{"compound": "α-cristobalite SiO2(101) with 4.9 Cl per nm²", "system": "C atom (in CH3; bonded to 3 H, and to Si of the surface) of reacted GaMe3 (split into C2H6ClGa (with Cl from the slab, with no bond to the surface) and CH3 (on Si)), coverage 0.61 per nm²", "method": "HSE06 ΔSCF on r2SCAN+rVV10 geometries", "remark": "not checked against measurements; other products may be lower", "shift in carbon 1s binding energy from that of carbon bonded to 3 H and Ga in trimethylgallium vapour [eV]": 0.07}
{"compound": "Al2O3 (amorphous, 7.2 surface OH per nm²)", "system": "C atom (in a molecule with no bond to the surface; bonded to 3 H and Hf; one of 2 alike) of intact adsorbed HfCp2Me2, coverage 0.90 per nm²", "method": "r2SCAN ΔSCF on r2SCAN+rVV10 geometries", "remark": "not checked against measurements; one small patch, and a learned potential made the glass; the surface is metastable, as it has a lower form", "core-level C 1s binding-energy shift (relative to C bonded to 3 H and Hf in gaseous HfCp2Me2) [eV]": -0.61, "initial-state part of the C 1s shift (relative to C bonded to 3 H and Hf in gaseous HfCp2Me2) [eV]": 0.02, "final-state (screening) part of the C 1s shift (relative to C bonded to 3 H and Hf in gaseous HfCp2Me2) [eV]": -0.63}
{"compound": "bare monoclinic-phase HfO2 (001) substrate", "system": "C atom (in C4H13N2Si; bonded to 3 H and N; one of 4 alike) of reacted SiH(NMe2)3 (split into C4H13N2Si (on Hf and O) and C2H6N (on Hf)), coverage 0.95 per nm²", "method": "r2SCAN ΔSCF on r2SCAN+rVV10 geometries", "remark": "not checked against measurements; the surface is metastable, as it has a lower form; other products may be lower", "ΔE_B(C 1s) relative to gas-phase 3DMAS (C bound to 3 H and N) [eV]": 0.18, "initial-state term of the carbon 1s core-level shift (CLS), taking carbon bonded to 3 H and N in an isolated SiH[N(CH₃)₂]₃ molecule as zero [eV]": 1.06, "relaxation contribution to the C 1s BE shift relative to C bonded to 3 H and N in the free SiH(NMe2)3 molecule [eV]": -0.88}
{"compound": "hydroxylated (001) surface of anatase TiO2 with 4.7 terminal OH groups per nm²", "system": "C atom (bonded to 2 O and C) of intact adsorbed EtCOOH, coverage 0.78 per nm²", "method": "HSE06 ΔSCF on r2SCAN+rVV10 geometries", "remark": "not checked against measurements; the real surface's full reconstruction is left out; less sure, as electrons probably drifted into a level that the hole pulls down", "C 1s core-level shift relative to C bonded to 2 O and C in gas-phase EtCOOH [eV]": -0.18}
{"compound": "clean Si(111)-(2×2) adatom–rest-atom surface", "system": "C atom (bonded to 3 H and N; one of 2 alike) of intact adsorbed SiMe3(NMe2), coverage 0.65 per nm²", "method": "PBEsol ΔSCF on r2SCAN+rVV10 geometries", "remark": "not checked against measurements; the real surface's full reconstruction is left out", "ΔE_B(C 1s) relative to C bound to one N and 3 H in gaseous (CH3)3SiN(CH3)2 [eV]": 0.34}
{"compound": "SiO2 on 4H-SiC(0001) and (000-1)", "system": "C atom (bonded to 1 C at 1.56 Å and 3 Si at 1.91 to 1.94 Å; 1.7 Å from the defect's centre; 6.3 Å into the 4H-SiC from the interface at the Si face (0001) of 4H-SiC) at a Si vacancy (charge +1; spin moment 1 μB; 5.8 Å into the 4H-SiC from the interface at the Si face (0001) of 4H-SiC) in a stack", "method": "r2SCAN ΔSCF on HSE06 geometries", "remark": "atoms' shifts narrowly missed their lab check; one small model of the interface; the mean of any spin-split line; atoms move off their sites", "C 1s core-level shift relative to the mean binding energy inside defect-free 4H-SiC [eV]": 1.03}
{"compound": "amorphous Si3N4 slab terminated by NH2 (4.3 nm⁻²) and NH (4.3 nm⁻²)", "system": "C atom (in a molecule with no bond to the surface; bonded to 3 H and C; one of 2 alike) of intact adsorbed Ru(EtCp)2, coverage 0.86 per nm²", "method": "r2SCAN ΔSCF on r2SCAN+rVV10 geometries", "remark": "not checked against measurements; one small patch, and a learned potential made the glass; the surface is metastable, as it has a lower form", "core-level C 1s binding-energy shift (relative to C bonded to 3 H and C in gaseous Ru(EtCp)2) [eV]": -1.13, "initial-state part of the C 1s shift (relative to C bonded to 3 H and C in gaseous Ru(EtCp)2) [eV]": -0.25, "final-state (screening) part of the C 1s shift (relative to C bonded to 3 H and C in gaseous Ru(EtCp)2) [eV]": -0.88}